MgZnSe2 [P-4m2], interstitial Si, an ordered alloy by DD-RSH-CAM -> shortest Si–Se bond length, q = +2 2.45 Å, shortest Si–Se bond length, q = +1 2.37 Å, shortest Si–Zn bond length, q = 0 2.30 Å, shortest Si–Zn bond length, q = -2 2.32 Å
MgZn3Se4 (magnesium zinc selenide) [P-43m], silicon at the zinc position (SiZn), atomically ordered alloy by DD-RSH-CAM -> shortest Si–Se bond length, q = +2 2.29 Å, Si dopant offset from the lattice site at q = +2 0.02 Å, shortest Si–Se bond length, q = 0 2.39 Å, Si dopant offset from the lattice site at q = 0 1.56 Å